Calculated properties

Tl2NaKCl8 (space group No. 82) by DFT (LDA) → calculated band gap 1.92 eV
RhMo4V5 (space group No. 123) by hybrid DFT (HSE06) → calculated band gap 0.00 eV
ZnAu4Ge(100) slab (space group No. 70), 9.4 Å slab by DFT (PBEsol) → calculated band gap 0.00 eV
BiCu3S4(010) slab (space group No. 31), 13.0 Å slab by BEEF-vdW → calculated band gap 0.00 eV
PtCoZr4 (space group No. 124) by hybrid DFT (HSE06) → calculated band gap 0.00 eV
YScInN3 (space group Pmmn), (010) surface, 7.1 Å film by DFT (LDA) → calculated band gap 1.09 eV
ZnCuRh2Sc4 (space group No. 166) by DFT (PBEsol) → calculated band gap 0.00 eV
KBr2(010) slab (space group No. 12), 4.9 Å slab by vdW-DF-cx → calculated band gap 2.34 eV
CuPd3(0001) slab (space group No. 194), 4.4 Å slab by DFT (LDA) → calculated band gap 0.00 eV
PdRbCsH2 (space group No. 63) by LC-ωPBE → calculated band gap 6.23 eV
Al2BP2As(100) slab (space group No. 119), 3.6 Å slab by hybrid DFT (HSE06) → calculated band gap 2.46 eV
ScPoBr (space group No. 59), nanosheet, layer count 1 by DFT (LDA) → calculated band gap 0.15 eV
PtRh3Mn(010) slab (space group No. 11), 5.7 Å slab by PBEsol+DMFT (remark: not the ground state) → calculated band gap 0.00 eV
InSc2YN4 (space group No. 74) by DFT (r2SCAN) → calculated band gap 1.23 eV
NiPtFeMo, (100) surface slab, ca. 7 Å thick, outermost iron exchanged for manganese by DFT (r2SCAN) (remark: doubtful) → calculated band gap 0.00 eV
CoRh2Mo(100) slab (space group No. 139), 5.6 Å slab by DFT (PBEsol) → calculated band gap 0.00 eV
Hf3Se4Te2 (space group No. 12) by HSE06+D3 → calculated band gap 0.48 eV
SrAu5Zn, (100) film, about 11 Å thick, with Ag for the outermost Au by hybrid DFT (HSE06) → calculated band gap 0.00 eV
Ru6WTa5 (space group No. 71) by hybrid DFT (HSE06) → calculated band gap 0.00 eV
InSbS3Se (space group No. 1) by hybrid DFT (HSE06) → calculated band gap 2.78 eV
Fe2Co (space group Fmmm), (001) surface, 5.9 Å film by DFT (LDA) → calculated band gap 0.00 eV
Pd2MgCa2(100) slab (space group No. 71), 4.3 Å slab by vdW-DF-cx → calculated band gap 0.00 eV
PdScP(001) slab (space group No. 62), 7.4 Å slab by DFT (LDA) → calculated band gap 0.00 eV
HgCd3Zn2S4Se2 (space group No. 1) by mTASK → calculated band gap 2.12 eV